| Formula | Symmetry | System | Theory | Remark | Result |
|---|---|---|---|---|---|
| BN | P-6m2 | neutral N interstitial, 36-atom cell | optB88-vdW | - | total spin magnetic moment of the cell 1 μB; maximum local spin moment 0.137 μB |
| hexagonal La2O2S | P-3m1 | neutral La vacancy, 30-atom cell | LDA | doubtful: the moment doesn't fit the electron count, so bands are partly filled on this k-mesh | total spin magnetic moment of the cell 2.303 μB; maximum local spin moment 0.193 μB |
| ordered Ba0.5Sr0.5Hf0.5Ti0.5O3 | #216 | La at the Ba position, 1 in 4 | PBE | doubtful | total spin magnetic moment of the cell 0.169 μB; maximum local spin moment 0.025 μB |
| Cs2O8RbTa | #121 | F at the O position (7-fold site), 1 in 16 | r2SCAN+D3(BJ)-ATM | - | total spin magnetic moment of the cell 1 μB; maximum local spin moment 0.237 μB |
| O3-NaRhO2 | R-3m | Mg substituting for Na, under -3% of biaxial strain in the (0001) plane, 25% Mg | vdW-DF-cx | - | total spin magnetic moment of the cell 1 μB; maximum local spin moment 0.772 μB |
| calcium disilicide (CaSi2) | #212 | neutral missing Ca atom, 24-atom cell | PBE+D3 | doubtful | total spin magnetic moment of the cell 0.395 μB; maximum local spin moment 0.010 μB |
| stishovite (silicon(IV) oxide) | - | N at the O position, 25% N | PBE | - | total spin magnetic moment of the cell 0.995 μB |
| ordered In0.5Al0.5N | #122 | neutral missing N atom, 32-atom cell | r²SCAN | doubtful | total spin magnetic moment of the cell 0.375 μB; maximum local spin moment 0.023 μB |
| Ba2LaO6Ta | #148 | N at the O position, 16.7% N | RPBE | - | total spin magnetic moment of the cell 1 μB; maximum local spin moment 0.811 μB |
| ordered Mg2Ge0.5Si0.5O4 | #156 | Ag at the Mg position (site 2 of 2), 25% Ag | PBE | - | total spin magnetic moment of the cell 1 μB; maximum local spin moment 0.436 μB |
| MgCdZnO3 | P3m1 | neutral Cd vacancy (site 1 of 2), 36-atom cell | r2SCAN+D3(BJ) | - | total spin magnetic moment of the cell 1.985 μB; maximum local spin moment 0.520 μB |
| spherocobaltite (cobaltous carbonate) | - | Cu at the Co position, 1 in 8 | PBE | - | total spin magnetic moment of the cell 3.905 μB; maximum local spin moment 2.627 μB |
| MgZnO2 | Cm | Ni substituting for Zn (site 1 of 4), 12.5% Ni | PBEsol | - | total spin magnetic moment of the cell 1.999 μB; maximum local spin moment 1.537 μB |
| ScAlO3 | R3c | Zr substituting for Al, 12.5% Zr | PBE | - | total spin magnetic moment of the cell 1 μB; maximum local spin moment 0.324 μB |
| Al6As3PSb2 | #1 | S at the As position (site 3 of 3), 1 in 6 | PBE | doubtful | total spin magnetic moment of the cell 0.099 μB; maximum local spin moment 0.006 μB |
| ordered MgGe0.5Si0.5N2 | #7 | Ga at the Si position, 1 in 4 | PBE | - | total spin magnetic moment of the cell 0.937 μB; maximum local spin moment 0.125 μB |
| Li2PNO2 | Cmc21 | Si substituting for P, 1 in 6 | PW91 | - | total spin magnetic moment of the cell 1 μB; maximum local spin moment 0.224 μB |
| ordered Zr0.5Hf0.5O2 | #115 | neutral missing Hf atom, 24-atom cell | PBEsol | - | total spin magnetic moment of the cell 4 μB; maximum local spin moment 0.625 μB |
| ordered Cd0.5Zn0.5Se | #115 | neutral missing Cd atom, 32-atom cell | PBE | doubtful: the moment doesn't fit the electron count, so bands are partly filled on this k-mesh | total spin magnetic moment of the cell 0.883 μB; maximum local spin moment 0.133 μB |
| CeIr2Si2 | P4/nmm | neutral Si vacancy (5-fold site), 30-atom cell | r²SCAN | doubtful | total spin magnetic moment of the cell 4.115 μB |
| ordered W0.5Mo0.5Se0.5Te1.5 | #156 | As at the Te position (site 2 of 3), 1 in 12 | PBE0 | doubtful | total spin magnetic moment of the cell 0.500 μB; maximum local spin moment 0.094 μB |
| 1T-hafnium(IV) selenide | #164 | neutral Cu interstitial, 27-atom cell | LDA | doubtful | total spin magnetic moment of the cell 0.000 μB; maximum local spin moment 0.000 μB |
| ordered In0.25Ga0.75Te0.25Se0.75 | #156 | Bi at the Te position, 1 in 4 | PBE+D3(BJ) | doubtful | total spin magnetic moment of the cell 0.444 μB; maximum local spin moment 0.107 μB |
| titanium orthosilicate (TiSiO4) | #30 | vanadium at the Ti position, 1 in 4 | PBE | - | total spin magnetic moment of the cell 1 μB |
| Mg3ZnF8 | Cmmm | neutral F vacancy (site 3 of 3), 24-atom cell | PBE | doubtful | total spin magnetic moment of the cell 0.000 μB; maximum local spin moment 0.000 μB |
| AlHf2O8V | #82 | neutral missing Hf atom (site 1 of 2), 24-atom cell | PBE+U | - | total spin magnetic moment of the cell 4 μB; maximum local spin moment 0.428 μB |
| Cd3SSeTe | P3m1 | In substituting for Cd (site 6 of 6), 1 in 18 | LDA | doubtful: the moment doesn't fit the electron count, so bands are partly filled on this k-mesh | total spin magnetic moment of the cell 0.580 μB; maximum local spin moment 0.148 μB |
| InAs | P3m1 | O substituting for As, 1 in 18 | PBE+D3(BJ) | doubtful | total spin magnetic moment of the cell 0.420 μB; maximum local spin moment 0.048 μB |
| aluminum orthoniobate (AlNbO4) | #65 | As at the O position (next to 1 Al and 2 Nb), 1 in 16 | LDA | - | total spin magnetic moment of the cell 0.998 μB; maximum local spin moment 0.246 μB |
| O4SnTi | #65 | vanadium at the Ti position, 1 in 4 | LDA | - | total spin magnetic moment of the cell 1 μB; maximum local spin moment 0.878 μB |
| Si5Ge3 | P-43m | In substituting for Si (next to 4 Si), 20% In | PBEsol0 | doubtful | total spin magnetic moment of the cell 0.110 μB; maximum local spin moment 0.014 μB |
| GeN4Si2 | #9 | Al at the Ge position, 1 in 4 | PBEsol | doubtful | total spin magnetic moment of the cell 0.998 μB |